| Compound | Symmetry | Case | Functional | E_surf [J m-2] |
|---|---|---|---|---|
| Ga2Mg2Ac | #123 | (110) facet | r2SCAN | 0.96 |